First-principles data

With r2SCAN + SOC, we obtain for intermetallic Ni$_4$CuZn (Cmmm, no. 65) a magnetocrystalline anisotropy constant of 0.46 MJ/m³ and an E$_{MCA}$ of 0.047 meV per magnetic atom.

With r2SCAN meta-GGA, we obtain for Rb6Si2O7 (P21/c) (at 300 K) a phonon thermal conductivity in the a direction inside one 100 nm grain of 0.69 W m-1 K-1.

Calculations on the 197Au Mössbauer resonance in intermetallic SrAu$_2$GaSn (I$\bar{4}$m2, no. 119) with r2SCAN meta-GGA yield a nuclear quadrupole splitting of Au of -1.18 mm/s, a V$_{zz}$(Au) of -9.95 ×10²¹ V/m² and an electric field gradient asymmetry η at the gold nucleus of 0.85.

With r2SCAN+rVV10, we obtain for Cu(111) on W2C(101) (ζ-Fe2N structure) a contact angle θ of 28 degrees.